Calculated properties

Cu(111) (clean surface), reaction Ru(PhEt)(Et-chd) → Ru(PhEt)* + Et-chd* (Ru(PhEt)(Et-chd) = (1-ethyl-1,4-cyclohexadiene)(ethylbenzene)ruthenium) at a full inhibitor layer of aniline (bound by aniline → C6H6N* + ½ H2; 5.4 per nm²), less one molecule per cell,, supercell area of 1.48 nm²
functional: r2SCAN+rVV10
remark: not checked against measurements; a surface atom is drawn up, over an unknown barrier; from a constrained structure, not a true saddle; the inhibitors move aside, over an unknown barrier
apparent activation energy relative to the separated reactants: 2.74 eV
transition-state energy relative to the adsorbed state: 3.45 eV
inhibitor-induced shift in transition-state energy (inhibited minus uninhibited surface, each at its best site): 3.01 eV

amorphous SiO2 with 4.1 OH per 100 Å² of surface, reaction O-H* + Ru(EtCp)2 → O-Ru(EtCp)* + EtCpH (Ru(EtCp)2 = bis(ethylcyclopentadienyl)ruthenium) at a full inhibitor layer of trimethoxy(phenyl)silane (bound by SiPh(OMe)3 + H* → SiC8H11O2* + CH4O; 2.1 per nm²), less one molecule per cell,, supercell area 1.45 nm², p_gas = 10 Pa
functional: transition-state theory on r2SCAN+rVV10
remark: not checked against measurements; one patch of a glass that a learned potential made; the reference layer relaxed to a lower form; the slab has a lower form; with estimated vibrations
log10(ν_des / s⁻¹) of the gaseous product at 250 °C: 18.7

amorphous Al2O3 with 7.2 OH per nm², H2 adsorbed on a full inhibitor layer of butyltrihydroxysilane (bound by Si(nBu)(OH)3 + OH* → SiC4H11O3* + H2O; 3.6 per nm²), 1.11 nm² cell, gas at 10 Pa
functional: transition-state theory on optB88-vdW//r2SCAN+rVV10
remark: r2SCAN+rVV10 missed its lab check on layers' densities and losses; one patch of a glass that a learned potential made; the slab has a lower form
base-10 logarithm of the equilibrium fractional coverage of the intact adsorbate at 250 °C, without reactions: -7.4

clean TiN (100) facet, reaction Mo(CO)6 → Mo(CO)5* + CO* at a full inhibitor layer of butanethiol (bound by BuSH → C4H9S* + ½ H2; 5.6 per nm²), supercell area of 1.78 nm²
functional: rev-vdW-DF2//r2SCAN+rVV10
remark: not checked against measurements; from a constrained structure, not a true saddle; the reference layer relaxed to a lower form
apparent activation energy relative to the separated reactants: 5.16 eV
inhibitor-induced shift in transition-state energy (inhibited minus uninhibited surface, each at its best site): 5.73 eV

amorphous HfO2 with 6.7 OH per 100 Å² of surface, reaction O-H* + Hf(NMe2)4 → O-Hf(NMe2)3* + HNMe2 (Hf(NMe2)4 = tetrakis(dimethylamido)hafnium) at a full inhibitor layer of 1,2-ethanedithiol (bound by ethanedithiol + OH* → C2H5S2* + H2O; 3.3 per nm²), supercell area of 1.19 nm²
functional: optB88-vdW//r2SCAN+rVV10
remark: not checked against measurements; from a constrained structure, not a true saddle; one patch of a glass that a learned potential made
apparent activation energy relative to the separated reactants: 0.61 eV
transition-state energy relative to the adsorbed state: 1.65 eV
inhibitor-induced shift in transition-state energy (inhibited minus uninhibited surface, each at its best site): 2.62 eV

W(110)-(2×1)-O (0.5 ML, threefold hollow sites), reaction MoO2Cl2 → MoO2Cl* + Cl* at a full inhibitor layer of aniline (bound by aniline → C6H6N* + ½ H2; 3.5 per nm²), supercell area 1.70 nm², p_gas = 10 Pa
functional: transition-state theory on optB88-vdW//r2SCAN+rVV10
remark: not checked against measurements; from a constrained structure, not a true saddle; the product can fall back, so it assumes a further step that takes 1 s; the top may be a constrained point on the way into the layer; with estimated vibrations
log10 of the site-normalized net reaction rate in s⁻¹ at 250 °C, with competing channels neglected: -17.7
log10 of the site-normalized net reaction rate in s⁻¹ at 400 °C, with competing channels neglected: -16.9
log10 of the site-normalized net reaction rate in s⁻¹ at 550 °C, with competing channels neglected: -16.4

Mo(110)-(2×1)-O (0.5 ML, threefold hollow sites), reaction [C4H9S]* + MoCl5 → Cl* + [C4H9S]MoCl4* at a full inhibitor layer of butanethiol (bound by BuSH → C4H9S* + ½ H2; 5.0 per nm²), less one molecule per cell,, supercell area 1.82 nm², p_gas = 10 Pa
functional: transition-state theory on optB88-vdW//r2SCAN+rVV10
remark: not checked against measurements; each molecule is taken to wait as the bound ion; from a constrained structure, not a true saddle; the adsorbed precursor is ionized, so this holds only at about one per cell; the reference layer relaxed to a lower form; the top may be a constrained point on the way into the layer; with estimated vibrations
log10 of the first-order rate constant for reaction of the adsorbed species, in s⁻¹, at 400 °C: 9.9

O-precovered Ru(0001) (θ = 0.25 ML, hcp hollows, 2×2 structure), reaction Ru(tmm)(CO)3 → Ru(tmm)(CO)2* + CO* (Ru(tmm)(CO)3 = tricarbonyl(trimethylenemethane)ruthenium) at a full inhibitor layer of aniline (bound by aniline → C6H6N* + ½ H2; 4.0 per nm²), less one molecule per cell,, supercell area 1.76 nm², p_gas = 10 Pa
functional: transition-state theory on optB88-vdW//r2SCAN+rVV10
remark: not checked against measurements; a higher saddle may lie on the way; from a constrained structure, not a true saddle; the top may be a constrained point on the way into the layer; with estimated vibrations
E_a(from adsorbed state, 250 °C) in the Arrhenius rate law: 0.73 eV
log10 of the first-order rate constant for reaction of the adsorbed species, in s⁻¹, at 250 °C: 2.9
base-10 logarithm of the reverse rate coefficient in s⁻¹ at 250 °C: 7.3
log10(r_fwd / s⁻¹) per site at 250 °C, reverse reaction neglected: -0.6

a-Si3N4 with an areal density of 4.3 per nm² for NH2 and 4.3 per nm² for NH, reaction N-H* + MoCp2H2 → N-MoH2(C5H5)* + CpH (MoCp2H2 = bis(cyclopentadienyl)dihydridomolybdenum) at a full inhibitor layer of acetic acid (bound by AcOH + NH2* → C2H3O2* + NH3; 4.3 per nm²), supercell area of 1.16 nm²
functional: r2SCAN+rVV10
remark: not checked against measurements; from a constrained structure, not a true saddle; its edge-sharing tetrahedra may be unusually reactive; one patch of a glass that a learned potential made; the slab has a lower form
apparent activation energy relative to the separated reactants: 2.57 eV
transition-state energy relative to the adsorbed state: 3.40 eV
inhibitor-induced shift in transition-state energy (inhibited minus uninhibited surface, each at its best site): 1.17 eV